First-principles data

C6H6N2OS2 in P21 by r2SCAN+D3(BJ) (remark: without LO-TO splitting) → highest zone-center phonon 3543 cm⁻¹
L10 NiFe in P4/mmm, +3% uniaxial strain along [100], other dimensions held by DFT (PBEsol) (remark: not the ground state) → mean distance to the nearest neighbour 2.455 Å, shortest distance from Fe to its first shell of neighbours 2.455 Å, longest distance from Fe to its first shell of neighbours 2.529 Å
BaHfP2O8 in P-3m1 by MACE-MPA-0+D3(BJ) (machine-learned potential) → lowest optical phonon at the zone centre (negative if imaginary) -65.70 cm⁻¹
K2CdSiSe4 in I-42m by HSE06 hybrid DFT → computed band gap 1.8 eV
CoLa$_{2}$MnO$_{6}$ in R-3, rhombohedral by AM05 → volume 11 Å³ per atom
V$_{5}$W$_{2}$Cr in I4/mmm, tetragonal, at p = 12 GPa by r2SCAN meta-GGA → lattice constant a 4.205 Å, lattice constant c 11.77 Å, density 10.76 g/cm³, mean distance to the nearest neighbour 2.547 Å, shortest distance from V to its first shell of neighbours 2.531 Å, longest distance from V to its first shell of neighbours 3.069 Å
La$_{2}$Ni$_{3}$MnSi$_{4}$ in P-4m2, tetragonal by DFT-LDA (remark: doubtful: it includes the strain energy of another functional's geometry) → formation energy -0.7 eV per atom
cubic antiperovskite Ca$_{3}$GeO, under biaxial strain of +1% in the (001) plane by r2SCAN meta-GGA → energy relative to the unstrained cell 1.802 meV/atom, mean in-plane stress, positive in tension 1.509 GPa